Simulation summary

## KHoP4O12 [C2/c]
HSE06 results
remark: 4f levels left out
calculated energy band gap: 7.47 eV

## FeVO3 [P2_1/c]
r2SCAN+U results
Fe 3d orbital occupancy per atom: 6.1
occupied Fe 3d band center relative to the valence band maximum: -3.49 eV
V 3d orbital occupancy per atom: 3.0
occupied V 3d band center relative to the valence band maximum: -3.66 eV
O 2p orbital occupancy per atom: 5.0
occupied O 2p band center relative to the valence band maximum: -4.35 eV